{"formula": "Si3Ge (P-4m2) with Pb on 4.17% of the Si sites (1.5×10²¹ cm⁻³)", "case": "ordered alloy, periodic array of neutral dopants, site beside 2 Si and 2 Ge, at the undoped r2SCAN lattice, site symmetry mm2, no spin-orbit coupling", "xc": "TASK on r²SCAN geometries", "remark": "not checked against measurements; another form is close in energy, and other methods may prefer it", "shift of the valence band maximum on doping, referenced to the host atomic cores [eV]": 0.114, "VBM spectral weight [%]": 92, "projection of the VBM state onto Pb [%]": 7.6, "shift of the conduction band minimum on doping, referenced to the host atomic cores [eV]": 0.021, "retained spectral weight at the conduction band minimum (CBM) [%]": 96, "CBM weight on Pb [%]": 1.9}